r2SCAN run on InGaZnO4 (amorphous, low density, 5.53 g/cm³), O atom (neighbours Ga at 1.86 Å (which has 4 O), Zn at 1.86 Å (4 O), Ga at 1.90 Å (4 O)), quenched, defect-free, sample ID 6 (remark: not checked against measurements; a learned potential made the glass) finished: O 1s binding energy shift in the initial-state approximation, relative to the O mean in the pristine film = -0.27 eV